First-principles data

When the (010) surface of CuAu2TaTe4 (I222) is calculated with r2SCAN+rVV10, the ionisation energy is 4.5 eV. We ran HSE06+D3 on a neutral Se monovacancy in CaGe₂HfSe₆ (No. 146) (Se-rich) and found that its E_f is 2.2 eV. We ran r2SCAN+U on Ca₆KO₈ (No. 14) and found that its weighted surface energy of the Wulff shape is 0.27 J m⁻², its percentage of total facet area from the dominant form in the equilibrium morphology is 69 %, its flatness of the crystal's equilibrium form is 4.46, its degree of elongation of the equilibrium particle shape is 1.03, its Wulff shape sphericity Ψ is 0.62 and its formation energy of a 5 nm nanoparticle is -2.741 eV atom⁻¹. When the (103) face of Pt₂Rh (No. 139) is calculated with RPBE, the adsorption energy of atomic oxygen at the GGA-RPBE level is 0.79 eV, the OH adsorption energy (RPBE) is 0.45 eV and the DFT-RPBE adsorption energy of atomic oxygen minus that of OH is 0.34 eV. When the (001) face of CuP₁₅ (No. 14) is calculated with r²SCAN, the surface energy γ is 0.1 J m⁻². We ran r2SCAN (on a learned potential's structures, which DFT didn't relax again where its forces were small, with any size correction from that potential's own relaxations) on scheelite-type LuO₄V (ion: Cu, by: interstitial, directions: 1) and found that its Em (Cu_i, lowest-barrier path) is 1.35 eV. We ran r²SCAN on CuNi₃Pt₈ (No. 164) (remark: the magnetic order is undecided) and found that its magnetization M is 0.1 μ_B/atom. When MnO₁₂SnTi₄ (No. 65) is calculated with r2SCAN+U, the magnetization M is 0.0 μ_B/atom. We ran HSE on F₅GaMg (No. 15) and found that its calculated E_gap is 8.1 eV. We ran r²SCAN on AuBi₁₆O₅₆Zr₁₅ (No. 1) and found that its V/N is 15 Å³/atom. When RbSbO3 (R-3) is calculated with r2SCAN+rVV10, the enthalpy of formation is -1.8 eV atom⁻¹. We ran r²SCAN on a neutral N monovacancy in Cr₆FeMn₅N₁₂ (No. 123) (N-rich) and found that its E_f is 0.6 eV.